## HgScI5 (I-4)
r2SCAN+rVV10 results
conduction-band density of states effective mass: 1.46 m0
electron effective mass in the lightest direction: 1.12 m0
electron effective mass in the heaviest direction: 2.09 m0
energy of the next band above the CBM at the same k-point, relative to the CBM: 0.66 eV
hole density-of-states effective mass: 2.96 m0
mh* along the lightest direction: 1.09 m0

## BeGeN2 (#26)
r²SCAN results
conduction-band density of states effective mass: 0.30 m0
electron effective mass in the lightest direction: 0.26 m0
electron effective mass in the heaviest direction: 0.37 m0
energy of the next band above the CBM at the same k-point, relative to the CBM: 1.38 eV
hole density-of-states effective mass: 1.29 m0
mh* along the lightest direction: 0.55 m0

## cubic double perovskite Cs2AgSbI6
r2SCAN+rVV10 results
conduction-band density of states effective mass: 0.51 m0
electron effective mass in the lightest direction: 0.21 m0
electron effective mass in the heaviest direction: 0.21 m0
energy of the next band above the CBM at the same k-point, relative to the CBM: 2.60 eV
hole density-of-states effective mass: 0.91 m0
mh* along the lightest direction: 0.32 m0

## ZnBe2N2 (R-3m)
r²SCAN results
conduction-band density of states effective mass: 1.46 m0
electron effective mass in the lightest direction: 0.34 m0
electron effective mass in the heaviest direction: 0.48 m0
energy of the next band above the CBM at the same k-point, relative to the CBM: 5.00 eV
hole density-of-states effective mass: 2.10 m0
mh* along the lightest direction: 1.02 m0